Computed values

- amorphous SiO2 with 4.1 OH per nm², band of the symmetric N-C stretch of CH3 bonded to N (one mode per cell) at the reacting site before the step O-H* + (O)2Hf(C5H5)(NMe2)* → (O)3Hf(C5H5)* + HNMe2 (earlier: HfCp(NMe2)3 binds at O-H and loses NMe2 as HNMe2, then the grafted group loses NMe2 as HNMe2 to another O-H), 1.5 nm² cell: DFT (PBEsol) (remark: not checked against measurements; one small patch, and a learned potential made the glass) infrared intensity per cell for polarization perpendicular to the surface 13 km/mol